Relaxed structures from a DFT study of Zr on Hf's site next to Zr on Hf's site in HfO2 (P21/c)

They can include metastable forms and reference structures, such as a clean host or a free molecule. Learned potentials proposed many of the starting structures, and made any amorphous part.

A periodic cell (Hf46O96Zr2, charge -1, net moment 1 μB), relaxed in HSE06:
144
Lattice="-4.2489 10.3633 -5.2169 4.2489 10.3633 5.2169 11.0918 -5.1816 -5.2374" pbc="T T T"
Zr 7.671 5.362 -8.947
O 6.128 6.529 -7.935
O 6.658 3.847 -7.687
O 6.655 9.032 -7.733
O 8.5 0.882 -7.048
O 3.345 6.062 -7.008
O 8.473 6.06 -7.038
O 8.486 11.239 -7.043
Hf 5.088 10.149 -6.755
Hf 5.066 4.966 -6.749
Hf 7.299 2.366 -6.318
Hf 2.183 7.564 -6.302
Hf 7.302 7.55 -6.325
O -1.167 8.607 -6.051
O 9.011 -1.707 -6.031
O 3.897 3.465 -6.005
O 9.017 3.462 -6.026
O 3.909 8.647 -6.028
O 9.023 8.643 -6.038
O 10.828 -3.889 -5.375
O 10.849 6.433 -5.351
O 5.728 11.625 -5.351
O 10.873 11.59 -5.362
O 5.731 1.258 -5.334
O 10.851 1.261 -5.349
O 0.633 6.426 -5.333
O 5.735 6.442 -5.332
O 0.619 11.616 -5.335
O 6.21 3.924 -5.103
O 1.11 9.11 -5.106
O 6.222 9.117 -5.122
O 8.049 1.714 -4.426
O 2.932 6.913 -4.409
O 8.044 6.903 -4.426
O -2.198 12.094 -4.424
O 2.931 12.083 -4.423
O 8.032 12.111 -4.432
Hf 9.766 7.985 -4.15
Zr 9.816 13.248 -4.167
Hf 9.763 -2.378 -4.149
Hf 4.649 2.808 -4.134
Hf 9.766 2.807 -4.147
Hf -0.47 7.987 -4.139
Hf 4.658 7.994 -4.144
Hf -0.484 13.16 -4.137
Hf 4.654 13.168 -4.146
Hf 6.871 0.215 -3.703
Hf 11.986 0.219 -3.714
Hf 1.758 5.399 -3.698
Hf 6.87 5.397 -3.706
Hf 11.989 5.394 -3.713
Hf 1.754 10.579 -3.697
Hf 6.89 10.601 -3.719
Hf 11.983 10.584 -3.717
Hf 6.869 15.761 -3.689
O 8.588 -0.87 -3.422
O 3.477 4.316 -3.414
O 8.587 4.309 -3.423
O -1.645 9.46 -3.403
O 3.478 9.498 -3.423
O 8.599 9.5 -3.433
O 3.477 14.669 -3.429
O 8.518 14.668 -3.358
O 5.306 1.335 -2.725
O 10.422 1.335 -2.737
O 0.196 6.518 -2.724
O 5.305 6.517 -2.73
O 10.418 6.511 -2.74
O 0.187 11.695 -2.726
O 5.308 11.696 -2.736
O 10.442 11.689 -2.721
O 5.293 16.886 -2.728
O 5.789 -1.333 -2.507
O 0.673 3.848 -2.498
O 5.784 3.848 -2.499
O 10.899 3.849 -2.511
O 0.678 9.032 -2.498
O 5.789 9.027 -2.515
O 10.901 9.021 -2.513
O 0.67 14.206 -2.498
O 5.768 14.206 -2.498
O 2.502 0.86 -1.815
O 7.614 0.871 -1.814
O 7.614 6.05 -1.817
O 2.499 6.052 -1.805
O 12.735 6.06 -1.831
O 2.504 11.236 -1.814
O 7.617 11.235 -1.817
O 2.51 16.394 -1.829
Hf 4.217 -0.222 -1.532
Hf -0.892 4.965 -1.523
Hf 4.219 4.968 -1.526
Hf 9.334 4.966 -1.536
Hf -0.917 10.144 -1.537
Hf 4.225 10.149 -1.541
Hf 9.343 10.156 -1.545
Hf -0.89 15.326 -1.521
Hf 4.218 15.326 -1.531
Hf 1.328 2.367 -1.086
Hf 6.436 2.374 -1.09
Hf 11.567 2.379 -1.088
Hf 1.323 7.562 -1.089
Hf 6.444 7.561 -1.102
Hf 11.556 7.552 -1.102
Hf 1.321 12.734 -1.088
Hf 6.442 12.739 -1.094
Hf 1.326 17.909 -1.107
O 3.046 3.46 -0.814
O 8.153 3.461 -0.817
O 13.277 3.484 -0.834
O 3.046 8.646 -0.814
O 8.163 8.643 -0.824
O 3.043 13.821 -0.807
O 4.876 6.439 -0.125
O 9.98 6.445 -0.132
O 4.875 11.617 -0.127
O 0.381 19.435 0.012
O 0.238 3.935 0.112
O 5.348 3.921 0.107
O 10.459 3.935 0.099
O 0.239 9.104 0.114
O 5.359 9.108 0.086
O 10.468 9.112 0.098
O 0.244 14.272 0.117
O 5.353 14.283 0.113
O 2.069 6.906 0.799
O 7.181 6.905 0.79
O 12.289 6.904 0.789
O 2.072 12.076 0.795
O 7.18 12.084 0.797
O 2.086 17.241 0.784
Hf 3.791 7.991 1.073
Hf 8.903 7.987 1.069
Hf 3.786 13.169 1.082
Hf 6.009 5.391 1.512
Hf 6.008 10.573 1.508
O 2.611 4.316 1.8
O 2.613 9.492 1.801
O 7.734 9.499 1.785
O 2.61 14.663 1.81
O 4.44 6.512 2.48
O 4.449 11.696 2.482
O 4.93 9.022 2.673
Hf 3.374 10.149 3.697

A periodic cell (Hf46O96Zr2), relaxed in HSE06:
144
Lattice="-4.2489 10.3633 -5.2169 4.2489 10.3633 5.2169 11.0918 -5.1816 -5.2374" pbc="T T T"
Zr 7.743 5.4 -8.935
O 6.168 6.519 -7.951
O 6.642 3.839 -7.725
O 6.651 9.029 -7.731
O 8.48 0.871 -7.043
O 3.365 6.052 -7.036
O 8.484 6.055 -7.038
O 8.479 11.234 -7.043
Hf 5.084 4.965 -6.754
Hf 5.083 10.146 -6.755
Hf 7.304 2.374 -6.318
Hf 2.192 7.556 -6.313
Hf 7.303 7.557 -6.318
O 9.021 -1.719 -6.038
O 3.908 3.462 -6.031
O 9.021 3.462 -6.037
O -1.206 8.645 -6.022
O 3.909 8.642 -6.032
O 9.021 8.644 -6.037
O 10.854 -3.916 -5.352
O 10.851 1.258 -5.351
O 5.737 1.256 -5.343
O 0.624 6.438 -5.337
O 5.737 6.437 -5.342
O 10.852 6.438 -5.35
O 0.625 11.62 -5.337
O 5.735 11.618 -5.344
O 10.851 11.617 -5.35
O 6.218 3.925 -5.116
O 1.105 9.107 -5.112
O 6.218 9.106 -5.119
O 8.047 1.719 -4.43
O 2.934 6.902 -4.424
O 8.046 6.902 -4.43
O -2.174 12.088 -4.418
O 2.933 12.084 -4.423
O 8.045 12.08 -4.43
Hf 9.766 -2.374 -4.15
Hf 4.652 2.806 -4.143
Hf 9.765 2.806 -4.15
Hf -0.459 7.985 -4.137
Hf 4.652 7.987 -4.143
Hf 9.764 7.988 -4.15
Hf -0.457 13.172 -4.136
Hf 4.651 13.169 -4.143
Hf 9.763 13.165 -4.147
Hf 6.872 0.215 -3.706
Hf 11.987 0.216 -3.714
Hf 1.76 5.397 -3.7
Hf 6.872 5.397 -3.706
Hf 11.985 5.398 -3.716
Hf 1.759 10.578 -3.7
Hf 6.871 10.577 -3.707
Hf 11.986 10.577 -3.714
Hf 6.872 15.76 -3.707
O 8.589 -0.872 -3.426
O 3.477 4.311 -3.419
O 8.59 4.311 -3.426
O -1.633 9.491 -3.409
O 3.477 9.493 -3.421
O 8.589 9.491 -3.425
O 3.477 14.675 -3.42
O 8.59 14.674 -3.428
O 5.306 1.335 -2.731
O 10.418 1.334 -2.739
O 0.192 6.516 -2.725
O 5.306 6.516 -2.731
O 10.416 6.516 -2.739
O 0.193 11.698 -2.724
O 5.306 11.697 -2.732
O 10.418 11.693 -2.739
O 5.305 16.879 -2.732
O 5.787 -1.335 -2.506
O 5.786 3.847 -2.506
O 10.899 3.846 -2.514
O 0.673 3.851 -2.499
O 0.676 9.029 -2.5
O 5.786 9.028 -2.507
O 10.899 9.028 -2.513
O 0.674 14.211 -2.499
O 5.786 14.21 -2.507
O 2.502 0.871 -1.81
O 7.615 0.87 -1.818
O 2.503 6.054 -1.813
O 7.614 6.052 -1.818
O 12.725 6.053 -1.829
O 2.502 11.234 -1.812
O 7.615 11.233 -1.819
O 2.503 16.416 -1.812
Hf 4.219 -0.216 -1.531
Hf -0.895 4.967 -1.524
Hf 4.221 4.967 -1.531
Hf 9.333 4.966 -1.538
Hf -0.893 10.147 -1.523
Hf 4.22 10.148 -1.532
Hf 9.332 10.147 -1.538
Hf -0.895 15.329 -1.524
Hf 4.22 15.329 -1.532
Hf 1.329 2.379 -1.091
Hf 6.441 2.375 -1.095
Hf 11.549 2.372 -1.102
Hf 1.328 7.557 -1.088
Hf 6.44 7.557 -1.095
Hf 11.551 7.559 -1.101
Hf 1.327 12.738 -1.088
Hf 6.44 12.738 -1.096
Hf 1.326 17.919 -1.088
O 3.047 3.464 -0.808
O 8.158 3.461 -0.815
O 13.266 3.457 -0.82
O 3.045 8.643 -0.808
O 8.158 8.643 -0.814
O 3.044 13.825 -0.808
O 4.874 6.439 -0.12
O 9.987 6.438 -0.126
O 4.874 11.62 -0.122
O 0.241 3.927 0.112
O 5.356 3.926 0.106
O 10.467 3.925 0.098
O 0.239 9.107 0.112
O 5.354 9.108 0.104
O 10.467 9.106 0.099
O 0.24 14.287 0.112
O 5.355 14.289 0.105
O 0.237 19.46 0.114
O 2.07 6.9 0.799
O 7.183 6.902 0.794
O 12.298 6.9 0.784
O 2.071 12.082 0.799
O 7.183 12.083 0.793
O 2.071 17.263 0.8
Hf 3.788 7.988 1.08
Hf 8.9 7.988 1.075
Hf 3.788 13.17 1.08
Hf 6.008 5.398 1.517
Hf 6.008 10.58 1.516
O 2.613 4.311 1.804
O 2.608 9.489 1.8
O 7.726 9.493 1.798
O 2.612 14.673 1.805
O 4.441 6.515 2.493
O 4.449 11.705 2.487
O 4.924 9.026 2.713
Zr 3.349 10.145 3.697

A periodic cell (Hf46O96Zr2), relaxed in HSE06:
144
Lattice="-4.2489 10.3633 -5.2169 4.2489 10.3633 5.2169 11.0918 -5.1816 -5.2374" pbc="T T T"
Zr 7.742 5.399 -8.938
O 6.168 6.519 -7.953
O 6.646 3.844 -7.723
O 6.652 9.03 -7.732
O 8.484 0.872 -7.045
O 3.365 6.053 -7.037
O 8.485 6.057 -7.04
O 8.482 11.235 -7.045
Hf 5.084 4.968 -6.754
Hf 5.084 10.147 -6.757
Hf 7.305 2.373 -6.32
Hf 2.192 7.558 -6.314
Hf 7.305 7.557 -6.32
O 9.022 -1.718 -6.039
O 3.91 3.461 -6.034
O 9.022 3.462 -6.039
O -1.204 8.644 -6.025
O 3.909 8.643 -6.033
O 9.022 8.644 -6.039
O 10.849 -3.92 -5.358
O 10.853 1.256 -5.352
O 10.853 6.437 -5.351
O 10.86 11.611 -5.356
O 5.738 1.256 -5.345
O 0.625 6.438 -5.339
O 5.738 6.438 -5.344
O 0.624 11.62 -5.339
O 5.736 11.618 -5.346
O 6.218 3.925 -5.117
O 1.106 9.107 -5.113
O 6.219 9.106 -5.12
O 8.049 1.719 -4.432
O 2.934 6.902 -4.425
O 8.047 6.901 -4.431
O -2.177 12.089 -4.42
O 2.934 12.083 -4.425
O 8.043 12.081 -4.436
Hf 9.766 -2.375 -4.152
Hf 9.766 2.806 -4.152
Hf 9.766 7.987 -4.151
Hf 4.653 2.806 -4.144
Hf -0.459 7.985 -4.139
Hf 4.652 7.987 -4.145
Hf -0.457 13.172 -4.138
Hf 4.652 13.169 -4.145
Zr 9.76 13.17 -4.145
Hf 6.873 0.215 -3.708
Hf 11.987 0.215 -3.716
Hf 1.76 5.396 -3.702
Hf 6.873 5.397 -3.708
Hf 11.987 5.397 -3.716
Hf 1.759 10.578 -3.702
Hf 6.87 10.575 -3.708
Hf 11.988 10.577 -3.717
Hf 6.869 15.763 -3.709
O 8.59 -0.872 -3.428
O 3.478 4.311 -3.422
O 8.59 4.31 -3.428
O -1.633 9.491 -3.411
O 3.478 9.493 -3.421
O 8.59 9.492 -3.428
O 3.478 14.674 -3.422
O 8.588 14.68 -3.428
O 5.306 1.334 -2.733
O 10.42 1.334 -2.741
O 0.194 6.515 -2.727
O 5.306 6.516 -2.733
O 10.419 6.515 -2.74
O 0.193 11.698 -2.727
O 5.306 11.697 -2.733
O 10.424 11.688 -2.737
O 5.305 16.88 -2.734
O 5.786 -1.334 -2.508
O 0.674 3.847 -2.502
O 5.787 3.847 -2.507
O 10.899 3.847 -2.516
O 0.676 9.028 -2.501
O 5.787 9.029 -2.508
O 10.9 9.026 -2.515
O 0.674 14.211 -2.501
O 5.787 14.21 -2.509
O 2.501 0.871 -1.813
O 7.616 0.87 -1.821
O 2.503 6.052 -1.814
O 7.615 6.052 -1.82
O 12.73 6.054 -1.829
O 2.502 11.233 -1.814
O 7.617 11.235 -1.822
O 2.504 16.415 -1.814
Hf 4.219 -0.216 -1.533
Hf -0.893 4.966 -1.526
Hf 4.221 4.967 -1.533
Hf 9.333 4.966 -1.54
Hf -0.892 10.147 -1.524
Hf 4.22 10.148 -1.533
Hf 9.334 10.147 -1.54
Hf -0.893 15.328 -1.526
Hf 4.22 15.328 -1.533
Hf 1.327 2.378 -1.092
Hf 6.441 2.375 -1.097
Hf 11.553 2.375 -1.106
Hf 1.328 7.556 -1.09
Hf 6.441 7.557 -1.097
Hf 11.555 7.557 -1.104
Hf 1.327 12.738 -1.09
Hf 6.441 12.738 -1.097
Hf 1.327 17.918 -1.091
O 3.046 3.463 -0.81
O 8.158 3.461 -0.816
O 13.265 3.466 -0.827
O 3.046 8.643 -0.81
O 8.158 8.643 -0.816
O 3.045 13.824 -0.81
O 4.874 6.438 -0.122
O 9.987 6.439 -0.129
O 4.874 11.619 -0.122
O 0.242 3.926 0.11
O 5.356 3.926 0.104
O 10.467 3.925 0.097
O 0.242 9.106 0.111
O 5.355 9.107 0.103
O 10.468 9.107 0.097
O 0.242 14.284 0.111
O 5.355 14.288 0.103
O 0.239 19.467 0.103
O 2.071 6.901 0.798
O 7.183 6.902 0.791
O 12.297 6.902 0.784
O 2.071 12.082 0.797
O 7.183 12.083 0.791
O 2.071 17.265 0.799
Hf 3.788 7.988 1.079
Hf 8.901 7.989 1.072
Hf 3.788 13.169 1.078
Hf 6.01 5.398 1.515
Hf 6.008 10.578 1.515
O 2.614 4.311 1.802
O 2.613 9.492 1.801
O 7.726 9.493 1.796
O 2.614 14.673 1.803
O 4.443 6.516 2.489
O 4.442 11.698 2.489
O 4.923 9.028 2.714
Hf 3.355 10.147 3.689
